First-principles data

Calculations on a K_La center (6-fold site) in lanthanum titanium oxide La4Ti3O12 in R-3, rhombohedral (1-in-8 replacement) with optPBE-vdW yield a net spin magnetisation per cell of 2.002 μ_B and a largest local spin magnetic moment μ_spin of 0.162 μ_B.
With PET-OMat-S (machine-learned potential), we obtain for a Ni_Fe center in intermetallic ZrFeZn4 in F-43m, cubic (1-in-4 replacement) a ΔE_sub of 0.09 eV.